Formula; Case; Method; Remark; Result
antipolar orthorhombic (Pbca) Hf0.5Zr0.5O2 with Y on 3.12% of the cation sites, Gd on 3.12% of the cation sites and compensating vacancies on 1.56% of the O sites; stress-free, one quasi-random Hf15Zr15YGdO63 cell; r²SCAN+rVV10; "not checked against measurements; 4f levels left out"; calculated bandgap energy (counting any defect levels) 3.92 eV
polar orthorhombic (Pca21) Hf₀.₅Zr₀.₅O₂ with Gd on 3.12% of the cation sites and Ta on 3.12% of the cation sites; stress-free, one quasi-random Hf15Zr15GdTaO64 cell, uniform polarization reversal with oxygen crossing the cation planes, through Pbcm; HSE06 on r²SCAN+rVV10 geometries; 4f levels left out; calculated bandgap energy (at the transition state) 5.32 eV
monoclinic (P21/c) HfO2 with Al on 12.5% of the cation sites, Ti on 6.25% of the cation sites and compensating vacancies on 3.12% of the O sites; stress-free, one quasi-random Hf26Al4Ti2O62 cell; HSE06; not checked against measurements; calculated bandgap energy (counting any defect levels) 4.69 eV
tetragonal polymorph of ZrO₂ (P42/nmc) with 12.5% of its cation sites taken by In and 12.5% by Ta; stress-free, one quasi-random Zr24In4Ta4O64 cell; PBEsol; not checked against measurements; calculated bandgap energy (counting any defect levels) 3.71 eV
ZnO in the flat-layer P6_3/mmc-type hexagonal structure (planarity imposed), 66.7% of cation sites occupied by Mg; clamped to the wurtzite phase's (0001) plane at +1% biaxial strain, one quasi-random Mg32Zn16O48 cell; r2SCAN; the same calculation in HSE06 missed its lab check; calculated bandgap energy (counting any defect levels) 3.04 eV
layered hexagonal (held flat) AlN with Gd on 33.3% of the cation sites; clamped to the wurtzite phase's (0001) plane at +3% biaxial strain, one quasi-random Al32Gd16N48 cell; HSE06 on r²SCAN+rVV10 geometries; "this method missed its lab check; 4f levels left out"; calculated bandgap energy (counting any defect levels) 2.36 eV
Sc-doped wurtzite GaN with Sc on 50% of cation sites; stress-free, one quasi-random Ga24Sc24N48 cell; r²SCAN+rVV10; the same calculation in HSE06 missed its lab check; calculated bandgap energy (counting any defect levels) 3.07 eV
Ce-doped polar orthorhombic HfO₂ (Pca2₁) with Ce on 6.25% of cation sites; (001) film at -3% biaxial strain, one quasi-random Hf30Ce2O64 cell; PBEsol; not checked against measurements; calculated bandgap energy (counting any defect levels) 2.19 eV